DFT results

## trigonal SiO2 (space group P3121), α-quartz structure, in uniaxial strain normal to (10-10), lateral lattice held
r2SCAN results
separation of the silicon–oxygen neighbours most extended by the load at 12% applied tensile strain: 1.641 Å
separation of the silicon–oxygen neighbours most extended by the load at 15% applied tensile strain: 1.656 Å
separation of the silicon–oxygen neighbours most extended by the load at 18% applied tensile strain: 1.674 Å
separation of the silicon–oxygen neighbours most extended by the load at 21% applied tensile strain: 1.693 Å
separation of the silicon–oxygen neighbours most extended by the load at 21.8% applied tensile strain: 1.698 Å
separation of the silicon–oxygen neighbours most extended by the load at 22.5% applied tensile strain: 1.703 Å